Computed values

r2SCAN gives Ni1 Pd1 Te1 (Pnma, No. 62) a mean Bader basin volume (Ni) of 11.4 Å³, a mean Bader basin volume (Pd) of 17.5 Å³ and a mean Bader basin volume (Te) of 21.0 Å³. r2SCAN predicts that Ag1 F5 Si1 (C2/c, No. 15) has a mean Bader basin volume (Ag) of 19.4 Å³, a mean Bader basin volume (Si) of 2.3 Å³ and a mean Bader basin volume (F) of 13.3 Å³. r2SCAN gives ScMnZn4 (F-43m) a mean Bader basin volume (Sc) of 11.7 Å³, a mean Bader basin volume (Mn) of 16.1 Å³ and a mean Bader basin volume (Zn) of 16.1 Å³. r2SCAN+rVV10 predicts that antifluorite K<sub>2</sub>Te has a mean Bader basin volume (K) of 25.6 Å³ and a mean Bader basin volume (Te) of 71.6 Å³. r2SCAN+rVV10 gives Bi3 Ce1 K3 S8 (R-3m, No. 166) a mean Bader basin volume (K) of 21.6 Å³, a mean Bader basin volume (Ce) of 18.4 Å³, a mean Bader basin volume (Bi) of 22.1 Å³ and a mean Bader basin volume (S) of 33.3 Å³. r2SCAN+rVV10 gives C3 Ca4 S1 (R3m, No. 160) a mean Bader basin volume (Ca) of 20.8 Å³, a mean Bader basin volume (C) of 17.5 Å³ and a mean Bader basin volume (S) of 34.3 Å³. r2SCAN gives In1 La2 Zn5 (Cmcm, No. 63) a mean Bader basin volume (La) of 23.8 Å³, a mean Bader basin volume (Zn) of 19.1 Å³ and a mean Bader basin volume (In) of 30.4 Å³. r2SCAN+rVV10 gives Ca2MnSb2 (Cmc21) a mean Bader basin volume (Ca) of 15.4 Å³, a mean Bader basin volume (Mn) of 17.5 Å³ and a mean Bader basin volume (Sb) of 47.5 Å³.